DFT results

rMS-RPBEl run on tetragonal intermetallic U2Rh2Ga (space group P4/mbm) finished: DOS within ~0.2 eV of E_F = 2.075 states/eV per atom, spin polarisation near the Fermi level = 50.27 %, largest local spin magnetic moment μ_spin = 1.251 μB